## hexagonal Mg(0001)/cubic LaN(100)
r2SCAN+rVV10 results
remark: this method failed a lab check: work of separation
ideal work of separation: 1.03 J m⁻²